DFT results

(2 1 1) cubic FeHfNi4 surface [F-43m] by r2SCAN -> surface energy 2.4 J/m²
Co2Te3 [R-3] by r²SCAN+rVV10 -> bulk modulus 72 GPa
MoCo3Ni3 [P21/m] by r2SCAN (remark: the magnetic order is undecided) -> largest atomic moment 2.00 μB, magnetisation 0.82 T, size of the spin polarisation at Fermi level 28 %, lead of parallel spins over the best other order 0.0 meV per magnetic atom
tetragonal Be3Cr3Pt3Ru4V [P4mm] by r2SCAN -> volume 13 Å³ per atom
tetragonal Be3NiO [P-4m2] by PBEsol -> net magnetic moment 0.0 μB per atom
monoclinic Bi2Ge2Hg [P21/m] by r²SCAN+rVV10 -> density 8.94 g/cm³, energy above competing phases 53 meV/atom, cohesive energy 2.74 eV/atom, states at Fermi level 0.21 per eV per atom
triclinic AsNi3Ti3 [P1], non-spin-polarized by r2SCAN -> formation energy -0.5 eV per atom
monoclinic AlScSe5Zr [C2/m] by r²SCAN+rVV10 -> volume 25 Å³ per atom
tetragonal AuInO5Zr [P4212], non-spin-polarized by r²SCAN+rVV10 -> density 8.77 g/cm³, cohesive energy 5.33 eV/atom
rhombohedral As4PtSi2 [R-3m] by r²SCAN+rVV10 -> volume 22 Å³ per atom
orthorhombic I4P2S [Fdd2] by r2SCAN -> net magnetic moment 0.0 μB per atom
monoclinic Be2H6Mg [P21/c] by r2SCAN -> formation energy -0.1 eV per atom
trigonal KLiNb2O4 [P-3m1] by HSE06 -> computed least direct gap 2.34 eV, computed band gap with spin-orbit coupling 2.28 eV
Fe5Co6Si4 [P-4m2] by r2SCAN -> formation energy -0.3 eV per atom
orthorhombic CoRh2Zr [Cmcm] by r2SCAN -> net magnetic moment 0.0 μB per atom
orthorhombic MnRuSb2 [Pnnm] by r²SCAN+rVV10 -> net magnetic moment 0.9 μB per atom
orthorhombic CoCrP3PdSr [Pnma] by r2SCAN -> density 5.68 g/cm³, energy above competing phases 96 meV/atom, cohesive energy 4.17 eV/atom, states at Fermi level 0.40 per eV per atom
orthorhombic Ir2Mn4Si [Pmmm] by r2SCAN -> volume 14 Å³ per atom
trigonal Mg3O4Ti [P-3m1] by r²SCAN+U -> volume 10 Å³ per atom
rhombohedral Cu5SSi2 [R-3m] by r2SCAN -> formation energy -0.1 eV per atom
cubic BiCo2Hf [Fm-3m] by r²SCAN+rVV10 -> net magnetic moment 0.7 μB per atom
orthorhombic KMg2SbTe [Pnma], light: 638, lifetime: 1, gap: HSE06, bands: semilocal by HSE06, with r²SCAN's spin-orbit correction -> computed band gap in the cell 1.87 eV
orthorhombic AsScTe3Zr [Pmmm] by r2SCAN -> computed band gap 0.0 eV
monoclinic F7FeZr [C2/m] by r²SCAN+U+rVV10 -> density 4.10 g/cm³, energy above competing phases 14 meV/atom